{"formula": "Co2AgNaO4 (010) surface", "sg": "C2/m", "case": "film thickness 4.3 Å", "xc": "DFT (PBE)", "surface formation energy [J/m^2]": 1.32}
{"formula": "Pb4Pd (110) surface", "sg": "Ccce", "case": "film thickness 5.9 Å", "xc": "PET-MAD-S 1.6 (machine-learned potential)", "surface formation energy [J/m^2]": 0.31}
{"formula": "CrMoSi2 (001) surface", "sg": "P2_1", "case": "film thickness 14.1 Å", "xc": "DFT-LDA", "remark": "doubtful: it includes the strain energy of another functional's geometry", "surface formation energy [J/m^2]": 2.66}
{"formula": "MgZnO2", "sg": "Cmmm", "case": "(010) surface, 7.8 Å film", "xc": "rigid-ion Morse (force field)", "surface formation energy [J/m^2]": 2.91}
{"formula": "AlBN2 (010) surface", "sg": "Cm", "case": "film thickness 6.8 Å", "xc": "DFT (PBEsol)", "remark": "doubtful: it includes the strain energy of another functional's geometry", "surface formation energy [J/m^2]": 1.78}
{"formula": "SnTiS4 (110) surface", "sg": "Imma", "case": "film thickness 7.5 Å", "xc": "DFT (PBE)", "remark": "doubtful: it includes the strain energy of another functional's geometry", "surface formation energy [J/m^2]": 0.30}
{"formula": "MnZnTe2", "sg": "R3m", "case": "(11-20) surface, 6.5 Å film", "xc": "DFT (PBEsol)", "remark": "not the ground state", "surface formation energy [J/m^2]": 0.37}
{"formula": "InBP2 (11-20) surface", "sg": "R3m", "case": "film thickness 7.3 Å", "xc": "MACE-MPA-0 (machine-learned potential)", "surface formation energy [J/m^2]": 0.05}
{"formula": "VScGe2Si2 (010) surface", "sg": "Amm2", "case": "film thickness 7.3 Å", "xc": "MACE-MPA-0 (machine-learned potential)", "surface formation energy [J/m^2]": 1.24}
{"formula": "rocksalt niobium monocarbide (001) surface", "case": "film thickness 13.4 Å", "xc": "r2SCAN meta-GGA", "remark": "doubtful: it includes the strain energy of another functional's geometry", "surface formation energy [J/m^2]": 1.49, "experiment": "NbC (Fm-3m): mean surface energy = 2.35 J/m²"}
{"formula": "Heusler MnCo2Ti (110) surface", "sg": "Fm-3m", "case": "film thickness 4.1 Å", "xc": "DFT (PBE)", "remark": "doubtful", "surface formation energy [J/m^2]": 2.18}
{"formula": "disilicon carbide (100) surface", "sg": "Imm2", "case": "film thickness 8.1 Å", "xc": "Tersoff (force field)", "surface formation energy [J/m^2]": 1.63}